DFT results

Ba2LaTaO6 (space group C2/m) by r2SCANh → theoretical least direct gap 5.07 eV, density 7.12 g/cm³, energy above competing phases -31 meV/atom
kyawthuite (BiSbO4) by r2SCANh → theoretical least direct gap 3.79 eV, density 8.19 g/cm³, energy above competing phases 69 meV/atom